DFT results

With HSE06, we obtain for oxygen vacancy near the interface of silicon (110) with SiO2 (2-coordinated site (all Si) in amorphous SiO2, 2.6 Å away from interface 2) (remark: one site in one model; shallow levels aren't counted) a charge state stable for all Fermi levels in the Si band gap of 0.00 e.
Calculations on a Si dangling bond (backed by three Si, a centre of the Pb family) with Sb in place of the Si near the interface of Si4O5N2/Si(001) interface (0.9 angstroms inside the silicon from interface 1) with HSE06 (remark: one site in one model; shallow levels aren't counted) yield a charge state stable for all Fermi levels in the Si band gap of 0.00 e.
With r2SCAN, we obtain for an O vacancy near the interface of HfO2/SiO2 on Si(001) (model 2) (1.0 Å into amorphous SiO2 from interface 1, the upper Si(001) face against SiO2) (remark: one site in one model; shallow levels aren't counted) a charge state stable for all Fermi levels in the Si band gap of 0.00 e.